Simulation summary

r²SCAN+U predicts that a (1 0 0)-oriented surface of Mo3TaZnO8 (#4) has a surface energy γ of 1.24 J m⁻².
DFT-r2SCAN predicts that FeCaB4 (#55) has a bulk modulus K of 182 GPa.